We ran r2SCAN on Ca5Ge3 in I4/mcm and found that its crystal density is 3.17 g/cm3, its signed distance to the hull of all other phases (positive above) is 1 meV atom⁻¹, its atomization energy per atom is 3.49 eV per atom and its density of states at the Fermi level is 0.20 per eV per atom. Experiment gives it a density of 3.16 g/cm³ (Cr5B3 type, single crystal, X-ray density). When Ba5Si8O21 in Cc (no spin) is calculated with r2SCAN, the computed smallest direct gap is 5.21 eV. We ran r2SCAN+DMFT at 600 K with a fixed double counting on Fe5Ir4 in I4/mmm and found that its relative resistivity variation (assumed scattering rate 1/τ → 0.1/τ) is 24 % and its paramagnetic DMFT electronic thermal conductivity at 600 K is 37.2 W/mK. When PbCr2TeO8 in Cmmm is calculated with r2SCAN+U, the computed smallest direct gap is 1.47 eV and the computed Eg^SOC is 1.35 eV.